DFT results

added ruthenium atom in amorphous SiO2 with OH/Si = 1/6, charge +1, mean over cells; r2SCAN meta-GGA (remark: not checked against measurements; the glass is a bond-switching model; an electronic state is unsure); barrier to migrate 10 Å from its lowest site: 1.42 eV
excess Tl atom in non-crystalline SiO2, charge +1, mean over cells; DD-PBE0 on r2SCAN geometries (remark: the same calculation in r2SCAN missed its lab check; a learned potential made the glass); barrier to migrate 10 Å from its lowest site: 0.89 eV
interstitial K solute atom in hydrogenated amorphous silicon carbonitride SiCN:H (39% H), charge +1, mean over cells; r2SCAN meta-GGA (remark: not checked against measurements; the glass is a bond-switching model); barrier to migrate 10 Å from its lowest site: 0.79 eV
excess Co atom in non-crystalline GeSe2, charge 0, mean over cells; r2SCAN+rVV10 on r2SCAN geometries (remark: not checked against measurements; a learned potential made the glass; charge or spin leaves the guest in some cells; the guest binds to a flaw of the glass in some cells; an electronic state is unsure); barrier to migrate 10 Å from its lowest site: 1.68 eV
Li interstitial in a-SiOCN with 11% H, charge 0, mean over cells; r2SCAN meta-GGA (remark: not checked against measurements; the glass is a bond-switching model; charge or spin leaves the guest in some cells); barrier to migrate 10 Å from its lowest site: 1.33 eV
excess Ru atom in non-crystalline Ga2O3, charge +3, mean over cells; HSE06 on r2SCAN geometries (remark: not checked against measurements; a learned potential made the glass; a saddle is unconfirmed; a lower path may be missing); barrier to migrate 10 Å from its lowest site: 4.62 eV
a-C:H (36% H) containing one added Cu atom, charge 0, mean over cells; HSE06 on r2SCAN geometries (remark: not checked against measurements; the glass is a bond-switching model); barrier to migrate 10 Å from its lowest site: 1.61 eV
excess In atom in non-crystalline Si3N4, charge +1, mean over cells; PBEsol on r2SCAN geometries (remark: not checked against measurements; a learned potential made the glass; the guest binds to a flaw of the glass in some cells; charge or spin leaves the guest in some cells; a lower path may be missing); barrier to migrate 10 Å from its lowest site: 5.15 eV
an extra La atom in hydrogenated amorphous silicon carbide (SiC:H) with 42% H, charge +1, mean over cells; DD-PBE0 on r2SCAN geometries (remark: not checked against measurements; the glass is a bond-switching model; a lower path may be missing); barrier to migrate 10 Å from its lowest site: 2.90 eV
interstitial metal impurity, Ga, in hydrogenated amorphous Si with 10 at.% H, charge +1, mean over cells; r2SCAN+rVV10 on r2SCAN geometries (remark: not checked against measurements; a learned potential made the glass; a saddle is unconfirmed; may be too low, as a lower state was found); barrier to migrate 10 Å from its lowest site: 2.34 eV
interstitial Al in organosilicate glass (SiCOH) with CH2 making up a quarter of the inter-silicon bridges, charge 0, mean over cells; r2SCAN meta-GGA (remark: not checked against measurements; the glass is a bond-switching model); barrier to migrate 10 Å from its lowest site: 2.35 eV
excess Cu atom in non-crystalline AlN, charge +1, mean over cells; r2SCAN meta-GGA (remark: not checked against measurements; a learned potential made the glass; a lower path may be missing); barrier to migrate 10 Å from its lowest site: 2.59 eV
excess Pb atom in non-crystalline SiO2, charge +1, mean over cells; PBEsol on r2SCAN geometries (remark: the same calculation in r2SCAN missed its lab check; a learned potential made the glass); barrier to migrate 10 Å from its lowest site: 0.82 eV
interstitial Ru atom in organosilicate glass (SiCOH) with one methyl per three Si atoms, charge +1, mean over cells; PBEsol on r2SCAN geometries (remark: not checked against measurements; the glass is a bond-switching model); barrier to migrate 10 Å from its lowest site: 0.72 eV
a-SiOC with 9% C and no H, with a single Al interstitial, charge 0, mean over cells; r2SCAN meta-GGA (remark: not checked against measurements; the glass is a bond-switching model; charge or spin leaves the guest in some cells); barrier to migrate 10 Å from its lowest site: 3.20 eV
interstitial Cu atom in a-SiOₓ (x = 1.5), charge +1, mean over cells; HSE06 on r2SCAN geometries (remark: not checked against measurements; the glass is a bond-switching model); barrier to migrate 10 Å from its lowest site: 0.70 eV